hybrid DFT (HSE06) gives polar orthorhombic (Pca21) HfO2 with Er on 6.25% of the cation sites and compensating vacancies on 1.56% of the O sites (stress-free, one quasi-random Hf30Er2O63 cell) (remark: not checked against measurements) a unit-cell parameter a of 5.258 Å, a unit-cell edge b of 5.049 Å and a c lattice parameter of 5.089 Å. r2SCAN+rVV10 gives polar orthorhombic (Pca21) ZrO2 with Mg on 3.12% of the cation sites and compensating vacancies on 1.56% of the O sites ((111) film at -2% biaxial strain, one quasi-random Zr31MgO63 cell) (remark: not checked against measurements) a unit-cell parameter a of 5.217 Å, a unit-cell edge b of 5.032 Å and a c lattice parameter of 5.060 Å. RPBE predicts that beta-lithium aluminide (Fd-3m, cubic) has an a-axis lattice constant of 6.4137 Å. Experiment gives it a = 6.37 Å (δ, cubic). DFT (LDA) predicts that rutile TiO2 with 2 Ga for Ti and 1 O vacancy in 24 formula units (lowest arrangement found, stress-free, space group Amm2, the ideal rutile cell's axes a ≤ b) (remark: not checked against measurements) has a cell parameter a of 4.549 Å, a cell parameter along the b axis of 4.549 Å, a unit cell parameter c of 2.924 Å, a cell volume per formula unit of 30.26 Å³ and a largest absolute difference between a cell angle and 90° of 0.6 °. DFT (LDA) predicts that TiO$_{2}$ (anatase, 8 f.u.) with Ti partially replaced by 4 Al and 4 Ta (lowest-energy configuration found, relaxed to zero stress, space group P2/c, parent anatase axes with a ≤ b) (remark: not checked against measurements) has a cell parameter a of 3.745 Å, a cell parameter along the b axis of 3.745 Å, a unit cell parameter c of 9.572 Å, a cell volume per formula unit of 33.56 Å³ and a largest absolute difference between a cell angle and 90° of 0.1 °. DFT (PBEsol) predicts that Zn and Si co-doped wurtzite AlN (16.7% and 16.7% of cation sites, respectively) ((0001) growth plane, -2% biaxial strain, disorder represented by a single quasi-random Al$_{32}$Zn$_{8}$Si$_{8}$N$_{48}$ supercell) (remark: not checked against measurements) has a unit-cell parameter a of 3.043 Å and a c lattice parameter of 5.064 Å. DFT (PBEsol) predicts that zinc blende ZnO doped with 16.7% Mg on the cation sites (fully relaxed, single Zn$_{40}$Mg$_{8}$O$_{48}$ SQS) (remark: not checked against measurements) has a unit-cell parameter a of 4.550 Å. r2SCAN+rVV10 gives zinc blende GaN doped with 41.7% Y on the cation sites (fully relaxed, single Ga$_{28}$Y$_{20}$N$_{48}$ SQS) (remark: not checked against measurements) a unit-cell parameter a of 4.798 Å. DFT (r2SCAN) predicts that BeRh (Pm-3m, cubic) has an a-axis lattice constant of 2.7649 Å. Experiment gives it a = 2.739 Å (CsCl type, X-ray diffraction). r2SCAN+rVV10 predicts that the polar Pca2₁ phase of Hf$_{0.5}$Zr$_{0.5}$O$_{2}$ with 3.12 cat.% Zn and compensating vacancies on 1.56% of O sites ((111) growth plane, 0% biaxial strain, disorder represented by a single quasi-random Zr$_{16}$Hf$_{15}$ZnO$_{63}$ supercell) (remark: not checked against measurements) has a unit-cell parameter a of 5.248 Å, a unit-cell edge b of 5.043 Å and a c lattice parameter of 5.073 Å. DFT (r2SCAN) gives pyrite-type platinum dibismuthide (Pa-3, cubic) (remark: without dispersion, so weakly bound layers or chains may lie too far apart) an a-axis lattice constant of 6.769 Å. In experiments on it, a = 6.683 Å (α, cubic, powder, X-ray diffraction). r2SCAN+rVV10 predicts that a superlattice of alternating rutile TiO$_{2}$ and SnO$_{2}$ layers in the (100) orientation (space group P2, 1 then 3 cation planes repeated, stress-free, crystal axes of the rutile prototype) (remark: not checked against measurements) has a cell parameter a of 4.713 Å, a cell parameter along the b axis of 4.712 Å, a unit cell parameter c of 3.146 Å, a cell volume per formula unit of 34.93 Å³ and a largest absolute difference between a cell angle and 90° of 0.4 °.